Computed values

BaCuSn₃ (I4mm), under biaxial strain of -0.5% in the (100) plane by optB88-vdW => density of states within about 0.2 eV of the Fermi level 0.307 states/eV per atom, energy relative to the unstrained cell 0.221 meV/atom, mean in-plane stress, positive in tension -0.228 GPa
Co₄Ni (Immm) by PET-OMat-S (machine-learned potential) (remark: without LO-TO splitting) => top optical phonon 243 cm⁻¹
GaAsS₄ (I4̄) by DFT-r2SCAN => density 3.115 g/cm³, mean distance to the nearest neighbour 2.200 Å, lattice constant a 5.668 Å, lattice constant c 9.056 Å, mean distance from the Ga site to its 4 nearest neighbours 2.290 Å
Sc₂HfInC (P4/mmm), +1.5% [110] uniaxial strain by DFT-HSE06 (remark: without LO-TO splitting) => top optical phonon 554 cm⁻¹